Simulation summary

At the harmonic transition-state theory on rev-vdW-DF2 level, Ni adatom formation via Ni(CH₃NC(CH₃)NCH₂)* → Ni* + CH₃NC(CH₃)NCH₂* on the Al-terminated (10-11) face of Ni₂Al₃ (remark: this method missed its lab check on barriers; the saddle has no imaginary mode on a rigid slab) shows a log10 of the forward rate constant in s⁻¹ (200 °C) of 5.4, a log10 of the forward rate constant in s⁻¹ (300 °C) of 6.6 and a log10 of the forward rate constant in s⁻¹ (400 °C) of 7.5.
At the harmonic transition-state theory on optB88-vdW//rev-vdW-DF2 level, the reaction Ru(CH3CH(CH2)CH3)F4* → Ru(CH3C(CH2)CH3)F4* + H* on Al/Ru-terminated RuAl(110) (remark: the same calculation in rev-vdW-DF2 missed its lab check on barriers) shows a log10 of the forward rate constant in s⁻¹ (200 °C) of 5.9, a log10 of the forward rate constant in s⁻¹ (300 °C) of 7.1, a log10 of the forward rate constant in s⁻¹ (400 °C) of 7.9 and a log10 of the backward rate constant in s⁻¹ (300 °C, per site at unit coverages) of 2.8.
According to harmonic transition-state theory on RPBE//rev-vdW-DF2, the reaction Al(CH3CH(CH2)CH3)3* → Al(CH3CH(CH2)CH3)2* + CH3CH(CH2)CH3* on Al-terminated θ-CuAl2(001) precovered with 1.6 Me-amd per nm² (1.83 nm² cell, Me-amd: N,N'-dimethylacetamidinate) (remark: may be too fast, as any rise to the separated fragments isn't counted; the reactant is unbound in this method, so this means little) has a log10 of the forward rate constant in s⁻¹ (200 °C) of 8.2, a log10 of the forward rate constant in s⁻¹ (300 °C) of 8.9 and a log10 of the forward rate constant in s⁻¹ (400 °C) of 9.4.
According to harmonic transition-state theory on rev-vdW-DF2, the reaction Hf(N(CH3)2)3(NH)* → Hf(N(CH3)2)3N* + H* on Hf/N-terminated HfN(100) (remark: this method missed its lab check on barriers) has a log10 of the forward rate constant in s⁻¹ (200 °C) of -3.4, a log10 of the forward rate constant in s⁻¹ (300 °C) of -0.6, a log10 of the forward rate constant in s⁻¹ (400 °C) of 1.3 and a log10 of the backward rate constant in s⁻¹ (300 °C, per site at unit coverages) of 0.6.